First-principles data

Compound & Symmetry & Method & Formation energy [eV/atom] \\
\hline
Hg3 Mg2 S8 Zn3 & P3m1 & PBEsol & -0.71 \\